First-principles data

## Ba4BrSbTe2(100) slab in I4/mmm, tetragonal, film 13.8 angstroms in thickness
HISS results
calculated band gap: 1.45 eV

## Ir5Pt in Cmmm, (010) surface, 11.6 Å film
rev-vdW-DF2 results
calculated band gap: 0.00 eV